First-principles data

formula, space group, system, theory, remark, result
"amorphous multicomponent oxide with In, Ga and Zn cations in a mole ratio of 4:2:3", -, "O atom (neighbours Ga at 1.94 Å (which has 5 O), Zn at 1.96 Å (4 O), In at 2.21 Å (6 O), In at 2.25 Å (5 O); 2.45 Å from the defect) at an O vacancy (charge 0; the missing O was bonded to 3 In and 1 Zn; nearest metals In at 1.9 Å, In at 2.2 Å, Zn at 2.3 Å, In at 2.3 Å and Zn at 3.2 Å), spectrum broadened by 1 eV, photon energies calibrated using the experimental ZnO peak", r²SCAN with half a core hole, such values missed their lab check; a learned potential made the glass; it may ionize in a larger cell, peak energy of the O K-edge absorption (5th of 5 peaks) 546.5 eV
B substituting for Si at the metastable form of the coincidence interface of C54 TiSi2(001) with N-terminated wurtzite AlN(000-1), -, "one solute atom in 0.79 nm², cells matched 4:9 at the surfaces, in-plane twist 0.1°, AlN strains 2.5% and 1.9%, abc setting ordered shortest to longest", DFT-r2SCAN, "not checked against measurements; an idealized interface, with no sites tried inside the AlN; the clean interface may be only metastable; the conductor would break within itself first; includes a transfer of charge that parted faces wouldn't have", free-surface segregation energy from a substitutional site in bulk TiSi2 (negative if bound) (solute on the AlN fracture surface) -4.08 eV
a-InZnO (In:Zn = 1:1), -, "O atom (neighbours Zn at 1.91 Å (which has 4 O), Zn at 1.93 Å (3 O), In at 2.19 Å (5 O), In at 2.41 Å (6 O); 3.43 Å from the defect) at an O vacancy (charge +2; the missing O was bonded to 2 In and 1 Zn; nearest metals In at 2.0 Å, In at 2.1 Å, Zn at 2.8 Å, Zn at 3.3 Å and Zn at 3.5 Å)", DFT-r2SCAN, "not checked against measurements; a learned potential made the glass; without the cell's charged background, about 0.2 eV higher per unit of positive charge; with the core hole its sign may differ", initial-state O 1s binding-energy shift (relative to its element's mean in the defect-free film) 0.51 eV; initial-state O 1s binding-energy shift (relative to the same atom without the defect) 0.45 eV
amorphous AlN, -, "one He atom, at one cell's lowest site, centred 2.28 Å from the nearest atom of the undisturbed glass, closest contact He to Al 2.32 Å, at rest", r²SCAN+rVV10, a learned potential made the glass, harmonic wavenumber of the guest with the glass held still (highest mode) 520 cm-1; harmonic wavenumber of the guest with the glass held still (2nd highest mode) 390 cm-1; harmonic wavenumber of the guest with the glass held still (3rd highest mode) 230 cm-1
ZnO, P63mc, "Fe replacing Zn at the I2 fault, (0001) plane,, net charge +1 e", DFT-r2SCAN, -, magnetic moment of Fe (on the site nearest the fault plane) 4.01 μB; magnetic moment of Fe (far from the fault) 4.02 μB
"amorphous multicomponent oxide with In, Ga and Zn cations in a mole ratio of 1:3:2", -, "O atom (bonded to 1 In and 2 Ga; 2.98 Å from the defect) at interstitial H (charge +1; as a hydroxyl; nearest metals Zn at 2.5 Å, In at 2.5 Å, Ga at 2.5 Å, Zn at 2.6 Å and In at 2.7 Å)", HSE06 on r²SCAN geometries, such values missed their lab check; a learned potential made the glass, quadrupole coupling C_Q of ¹⁷O 5.66 MHz
the gas-phase reaction SeHCl → SeH + Cl, -, -, a collision-limit estimate on ωB97M(2)//PBE0-D3(BJ), not checked against measurements, log10 of an upper bound on the high-pressure rate constant in s⁻¹ (200 °C) -11.8; log10 of an upper bound on the high-pressure rate constant in s⁻¹ (300 °C) -7.1; log10 of an upper bound on the high-pressure rate constant in s⁻¹ (400 °C) -3.7
reaction Mo(N(CH3)2)* + H* → Mo* + HN(CH3)2* on Si-terminated tetragonal MoSi2(112), -, -, rev-vdW-DF2, "the saddle is only one stage's, and another may be higher; DFT didn't follow the whole path", Mo-N distance in the transition state (breaking bond) 3.14 Å; N-H distance in the transition state (forming bond) 1.03 Å; magnitude of the transition state's imaginary frequency (rigid slab) 128 cm-1; net Bader charge on the adsorbate in the transition state 0.11 e; zero-point correction to the forward barrier 0.11 eV
quartz (SiO2), P3221, "(F_i–P_Si) defect complex, charge +1, C1 symmetry, atom: the defect's P, with 4 O as neighbours", DFT-r2SCAN, -, "single-atom (Einstein) wavenumber (stiffest axis, with all other atoms held) 795 cm-1; single-atom (Einstein) wavenumber (middle axis, with all other atoms held) 760 cm-1; single-atom (Einstein) wavenumber (softest axis, with all other atoms held) 740 cm-1"
product complex of the gas-phase ligand exchange InCp + AlCl3 → InCl + AlCpCl2, -, spin-zero state, ωB97X-D3(BJ), -, Al-C distance (bond that the reaction forms) 2.23 Å; Al-C Mayer bond order (bond that the reaction forms) 2.18
"hydrogenated amorphous silicon, with 10% H (modelled as H12Si108)", -, "one Ne atom, at one cell's bottleneck, in a ring of 9 Si atoms, centred 2.25 Å from the nearest atom of the undisturbed glass, closest contact Ne to Si 2.47 Å", r²SCAN+rVV10, a learned potential made the glass, length of the hop over the barrier 4.4 Å; largest net move of an atom of the glass in the hop over the barrier 0.5 Å; barrier of that single hop from its shallower side (at coarser settings) 0.17 eV; barrier of that single hop from its deeper side (at coarser settings) 2.69 eV
wurtzite GaN, P63mc, "Al on Ga's site next to interstitial N, charge 0, spin 1/2, about C1 symmetry, nucleus: N with 1 N at 1.36 Å, 1 Al at 1.85 Å and 1 Ga at 1.86 Å, part of the defect and with the most spin", DFT-HSE06, -, net p spin on the atom (in its PAW sphere) 0.382 electrons
theta-Al2O3, -, "(V_O–V_Al) defect complex, charge +1, spin 1, on the Al site with 4 O at a mean 1.77 Å and the O site with 3 Al at a mean 1.83 Å, about C1 symmetry, nucleus: O with 3 Al at 1.79 to 1.94 Å, 4.8 Å from the atom with the most spin", DD-PBE0 on HSE06 geometries, -, isotropic ¹⁷O hyperfine coupling a -28.3 MHz; axial ¹⁷O hyperfine coupling b (A∥ = a + 2b) -40.1 MHz; quadrupole coupling eQVzz/h of ¹⁷O -6.94 MHz; net spin on the atom (in its Voronoi cell) 0.485 electrons
an isolated pair of neutral O and Ta atoms, -, "lowest electronic state found, relative to the separate atoms", scalar-relativistic CCSD(T), "not checked against measurements; lacks spin-orbit coupling, which matters here", interaction energy (0.8 Å apart) 142.5 eV; interaction energy (0.9 Å apart) 79.29 eV; interaction energy (1 Å apart) 43.42 eV; interaction energy (1.1 Å apart) 21.97 eV; interaction energy (1.2 Å apart) 8.734 eV; interaction energy (1.3 Å apart) 0.649 eV
"amorphous multicomponent oxide with In, Ga and Zn cations in a mole ratio of 1:1:4", -, "Zn atom (bonded to 3 O and 1 H; to 4 O without the defect; 1.77 Å from the defect) at an O vacancy holding one H (charge +1; as H on metal; the missing O was bonded to 4 Zn; nearest metals Zn at 2.0 Å, Zn at 2.0 Å, Zn at 2.0 Å, Zn at 3.0 Å and Zn at 3.4 Å)", DFT-r2SCAN, such values missed their lab check; a learned potential made the glass, quadrupole coupling C_Q of ⁶⁷Zn -13.0 MHz; field-gradient asymmetry η 0.62
reaction Rh(acac)* → Rh* + acac* on Si-terminated MnP-type RhSi(011) (axes b < a < c), -, acac: acetylacetonate, optB88-vdW//rev-vdW-DF2, this method puts whole depositions too far uphill, reaction energy (each species adsorbed separately) 0.85 eV
Ta(CH3C(CH2)CH3)F4* → TaF4* + CH3C(CH2)CH3* on the Al-terminated Al3Ta(110) surface, -, -, RPBE//rev-vdW-DF2, "the barrier may be too low, as DFT didn't follow the whole path", activation barrier from the adsorbed reactant 0.87 eV
EtNH2 adsorbed on bare C54-TiSi2(001), -, "molecular adsorption, coverage 0.64 nm⁻²", rev-vdW-DF2, "not checked against measurements; the thin slab distorts; the surface is metastable, as it has a lower form", adsorption energy (negative if bound) -1.47 eV
gaseous InEt2, -, name: diethylindium, ωB97M-V without VV10//ωB97X-D3(BJ), not checked against measurements, mean static electronic polarizability 15.6 Å³
Si(110) with a single hydrogen atom chemisorbed on each first-layer silicon atom, -, "etch step (*Si)(*SiH)2SiCl + HCl(g) → (*Si)(*SiH)SiCl2 + *SiH2 (HCl breaking the Si-Si chain bond), 1.25 nm² surface cell", RPBE//r²SCAN+rVV10, r2SCAN+rVV10 missed its lab check on barriers, activation barrier (from the adsorbed state) 2.24 eV; transition-state energy (relative to the separated reactants) 2.25 eV; reverse barrier 0.73 eV
amorphous InGaZnO4 of low density (5.24 g/cm³), -, "Zn atom (neighbours O at 1.89, 1.93, 2.16 and 2.24 Å; nearest metal Ga at 2.70 Å; 2.95 Å from the defect) at an O vacancy (charge +2; the missing O was bonded to 1 In, 1 Ga and 1 Zn; nearest metals In at 2.5 Å, Zn at 2.7 Å, Ga at 2.8 Å, Zn at 3.0 Å and In at 3.1 Å)", LAK on r²SCAN geometries, such values missed their lab check; a learned potential made the glass, quadrupole coupling C_Q of ⁶⁷Zn -34.7 MHz; field-gradient asymmetry η 0.79
"P-3m1 Pt2Al3(01-12) with 15.9 O atoms per nm², deposited at random and annealed", -, "averaged over 2 configurations, surface cell area 151 Å²", PBEsol with spin–orbit coupling + Boltzmann transport, the same calculation in r2SCAN missed its lab check on pure metals, "diffuseness 1 - p of electron scattering (share of drift momentum lost, 0 if specular) 0.871; added resistivity times thickness per surface of a thick film (averaged over current directions) 25.99 μΩ cm nm; added resistivity times thickness per surface of a thick film (current along [2-1-10]) 21.06 μΩ cm nm; added resistivity times thickness per surface of a thick film (current along [01-1-1]) 30.92 μΩ cm nm"
rutile TiO2 with 2 Al for Ti and 1 O vacancy in 16 formula units, -, "lowest arrangement found, (001) film at +2% biaxial strain, space group Cm, the ideal rutile cell's axes a ≤ b, single domain at 0 K and fixed strain", r²SCAN+rVV10 with PBEsol's Born charges and ε∞, "this method missed its lab check; the rutile cell can't hold a distortion that may lower it; a very soft mode makes the permittivity uncertain normal to the film; the cell is polar, so this may be a frozen ferroelectric's response; undoped rutile TiO2 comes out much too soft", mean static permittivity 251; static permittivity normal to the film 520; static permittivity along a 117; static permittivity along b 117; static permittivity along c 520
fourth transition state in the aqueous cleavage of the Si-Si bond of SiH2F-SiH3 (a cluster model of silicon) by F⁻, -, "3 further explicit waters, etchant at 1 mol/L, associative path; at this point: 2 H transfers", B3LYP-D4/C-PCM, -, Si-Si distance (bond to the leaving group) 6.056 Å; magnitude of the imaginary frequency 650 cm-1